With r2SCAN+D3(BJ), we obtain for monoclinic AuS (C2/m) a calculated E_g^dir of 1.363 eV.
With PET-MAD-S 1.6 (machine-learned potential), we obtain for LiBaSrO6At (F-43m) an average volume per atom of 13.8 Å³ per atom.
With PET-OMat-S (machine-learned potential), we obtain for tetragonal Ru₄Co₃ (I4/mmm) an E_f of 0.16 eV/atom.
Calculations on PtCo3 (Imm2) with DFT (PBEsol) (remark: without LO-TO splitting) yield a highest-frequency Γ mode without LO–TO splitting of 297 cm^-1.
Calculations on Ni2AuSn2 (P3m1) with OFR2 yield an average volume per atom of 16.7 Å³ per atom.
With SevenNet-l3i5 (machine-learned potential), we obtain for Pb5SnS5Te (P3m1) an average volume per atom of 29.1 Å³ per atom.
Calculations on cubic Zr₄Ag₃Pd₅Sn₄ (P4̄3m) with r2SCAN meta-GGA yield a DOS near E_F (about ±0.4 eV) of 0.320 states/eV per atom.
With BLYP, we obtain for monoclinic Al₂Hf₂O₇ (C2/m) (remark: doubtful: it includes the strain energy of another functional's geometry) an E_f of -3.32 eV/atom.
With DFT (PBEsol), we obtain for orthorhombic ordered SrMg₀.₂₅Zn₀.₇₅Ge (Imm2) an incompressibility of 46 GPa.
With DFT-LDA, we obtain for cubic HfIr₃ (Pm3̄m) a C44 of 236.7 GPa, a ν_VRH of 0.269, a longitudinal sound velocity v_l (polycrystalline) of 5.141 km/s, a polycrystalline transverse sound velocity of 2.888 km/s and a Debye temperature from elastic constants of 389.6 K.
Calculations on 2H-TaS₂ with MN15-L yield a DOS near E_F (about ±0.4 eV) of 0.601 states/eV per atom.
With PBEsol+SOC, we obtain for FeSe (P63/mmc) (remark: not the ground state) a net magnetic moment μ of 1.17 Bohr magnetons per atom.
With DFT (PBEsol), we obtain for AlGa4NP4 (R3m) (-4.5% biaxial strain in the (0001) plane, other dimensions held) an energy relative to the unstrained structure of 58.80 meV atom⁻¹ and a half-trace of the in-plane stress tensor (compression negative) of -12.63 GPa.
Calculations on hexagonal Mg₂CoAl (P6₃/mmc) with DFT (PBEsol) yield a softest optical mode frequency at q = 0 (negative if unstable) of 112.0 cm^-1.
Calculations on monoclinic LiAuH₂S₂ (Pm) with PET-OMAD-S (machine-learned potential) yield an E_f of -0.35 eV/atom.
Calculations on monoclinic TaI₃Br (C2/m) with M06-SX yield a calculated energy gap of 1.25 eV.
Calculations on HfZrN2 (R-3m) with r2SCAN meta-GGA yield an E_f of -2.00 eV/atom.
With DFT (PBEsol), we obtain for tetragonal BaCa₂AlO₄F (I4/mcm) an average volume per atom of 13.2 Å³ per atom.
With SevenNet-0 (machine-learned potential), we obtain for tetragonal Tl₂AsBi (I4̄2d) a softest optical mode frequency at q = 0 (negative if unstable) of 19.90 cm^-1.
With PBE+U, we obtain for tetragonal GdFe₉Ga₄B (I4/mcm) a highest spin moment of any atom of 7.020 Bohr magnetons.
Calculations on hexagonal CsTaBr₃ (P6₃/mmc) (in the unit cell of CsTaCl₃) with mBEEF (remark: doubtful: the k-mesh, or the interpolation on it, may be too coarse) yield a DOS near E_F (about ±0.2 eV) of 0.304 states/eV per atom.
Calculations on Nb3Al (P4/mmm) with r2SCAN meta-GGA (remark: doubtful) yield an average band velocity magnitude at E_F of 3.502 10⁵ m/s.
Calculations on orthorhombic Ag₂HgGeSe₂Te₂ (Ama2) with DFT (PBEsol) (remark: doubtful: it relaxed to a cell whose proportions differ from the given one's by over 8%) yield an average volume per atom of 28.8 Å³ per atom.
Calculations on orthorhombic Sn₃Pb₃C₄Ge₂ (Pmm2) with PET-MAD-S 1.6 (machine-learned potential) yield an average volume per atom of 21.2 Å³ per atom.